With PBEsol, we obtain for a vanadium-for-zirconium substitution (next to 4 S and 4 Se) in a sheet of ZrSeS$_2$ (1 in 8) (remark: doubtful) a CBM depth below vacuum of 4.8 eV.